Calculated properties

scalar-relativistic r²SCAN predicts that a free pair of neutral lithium and bismuth atoms (lowest state identified, spin-unrestricted SCF) has a net number of unpaired spins (0.4 Å apart) of 0.00, a net number of unpaired spins (0.45 Å apart) of 0.00, a net number of unpaired spins (0.5 Å apart) of 0.00, a net number of unpaired spins (0.6 Å apart) of 0.00, a net number of unpaired spins (0.7 Å apart) of 0.00 and a net number of unpaired spins (0.8 Å apart) of 0.00.